tetragonal Fe6GaSi (P4/mmm), (100) facet, outermost layer Fe3Si, subsurface Fe3Ga and, on the other side, outermost layer Fe3Ga, subsurface Fe3Si
functional: r2SCAN
γ_avg: 1.97 J/m²
mean direction-averaged surface stress (tensile positive): 2.0 N/m

rhombohedral MgZnSeS (R3m), (10-14) facet, outermost layer Zn, subsurface SeS, from the bulk band edges
functional: r2SCAN
ionisation energy: 6.04 eV